Q: What does DFT-r2SCAN give for antifluorite magnesium silicide?
A: The calculated Kane energy of the transition across the least direct gap is 6.96 eV.

Q: What does r2SCAN+rVV10 give for Bi2Br3Cl3 (space group P312)?
A: The density is 4.80 g/cm³, the energy above competing phases is 12 meV/atom and the cohesive energy is 2.69 eV/atom.

Task: estimate the r2SCAN+rVV10 result for PbBiTe (space group No. 156).
Answer: width of the hyperbolic range of photon energy 0.00 eV, chroma C* 3, lightness L* 97, redness a* 1, yellowness b* 3 and least plasma energy over polarisations 9.69 eV

Q: What does r2SCAN+rVV10 give for La4Y2B2N7 (space group No. 12)?
A: The density is 6.40 g/cm³, the energy above competing phases is 93 meV/atom, the cohesive energy is 6.40 eV/atom and the states at Fermi level is 0.08 per eV per atom.